According to dielectric-dependent PBE0, the interface between Y2O3 and Si (remark: a learned potential made the glass; this method failed its lab check) has a calculated band gap of the dielectric of 5.551 eV.